We ran r²SCAN+rVV10 on a top Zr atom (originally bonded to 6 F) carrying 4 C2H5 (the surface has 4 F fewer) on β-phase ZrF4(-111) (surface unit cell of 1.80 nm²) and found that its Bader charge of the Zr atom is 2.30 e, its total net charge on the ligands (Bader) is -1.81 e, its distance the Zr atom is displaced outwards is 1.66 Å, its bond length from the Zr atom to its nearest bonded surface atom is 2.16 Å and its Nb(Zr–surface), remaining is 2.